Simulation summary

SrBiO2F in P2_1/m, No. 11; r²SCAN; energy offset between the first and second valence bands 0.68 eV
Hg3In4Cl4 in Amm2, No. 38; r²SCAN+rVV10; energy offset between the first and second valence bands 0.04 eV
CaAgTaS4 in Cmcm, No. 63; r²SCAN+rVV10; energy offset between the first and second valence bands 0.47 eV
Rb4Al2S5 in Pna21; r²SCAN+rVV10; energy offset between the first and second valence bands 0.00 eV
Ag2HgOCl2 in Cmc2_1, No. 36; r²SCAN; energy offset between the first and second valence bands 0.18 eV
Zn3SeS2 in Cc; r²SCAN; energy offset between the first and second valence bands 0.00 eV
C8H8Br2O in P21; r²SCAN+rVV10; energy offset between the first and second valence bands 0.00 eV
chalcopyrite CuBSe2 in I-42d, No. 122; r²SCAN; energy offset between the first and second valence bands 0.23 eV